Simulation summary

Formula	System	Method	Lowest Wiberg bond order from Ce to the ligand's phosphoryl O	Highest Wiberg bond order from Ce to the ligand's phosphoryl O	Lowest Ce–OH2 Wiberg bond index	Maximum cerium–water bond order (Wiberg)
[Ce(C₂H₇O₇P₂)(H₂O)₆]²⁺ complex in water	square antiprismatic, doublet, ligand bound by 2 phosphoryl O, protonated at alcohol O and phosphoryl O ×3; ligand, in any protonation state: 1-hydroxyethane-1,1-diphosphonate	ωB97M-V/SMD//B3LYP-D4 with no outer waters	0.38	0.43	0.29	0.32